Simulation summary

- Ge2P2Te (P-3m1), sheet, 1 layer: LDA formation energy 0.17 eV/atom
- GaInS2 (#186), 2D form, thickness 1 layer: r²SCAN+D3(BJ) (remark: doubtful: it includes the strain energy of another functional's geometry) formation energy -0.72 eV/atom
- S2Se2SnTi (#6): PET-OMAD-S (machine-learned potential) (remark: doubtful: it includes the strain energy of another functional's geometry) formation energy -0.76 eV/atom
- Al3InN4 (Pmmm): LDA formation energy -1.03 eV/atom
- Zn3SO2 (Cmc21): PBEsol formation energy -1.22 eV/atom
- FeOCl-type titanium nitride iodide, 2D form, thickness 1 layer: LDA (remark: doubtful: it includes the strain energy of another functional's geometry) formation energy -1.52 eV/atom
- N5Nb4Ta (#38): LDA formation energy -1.80 eV/atom
- Ge2O8SiSn (#5): WC (remark: doubtful: it includes the strain energy of another functional's geometry) formation energy -1.82 eV/atom
- Cd2O8Sn3 (#12): MACE-MPA-0 (machine-learned potential) formation energy -1.63 eV/atom
- CdCl4Mg (#12), 2D form, thickness 1 layer: PBEsol+D3(BJ) (remark: doubtful: it includes the strain energy of another functional's geometry) formation energy -1.53 eV/atom
- Ag3CaLi2 (#164): PBE+D3(BJ) (remark: doubtful: it includes the strain energy of another functional's geometry) formation energy -0.21 eV/atom
- BaO6SrZr2 (#44): MACE-MPA-0 (machine-learned potential) formation energy -3.38 eV/atom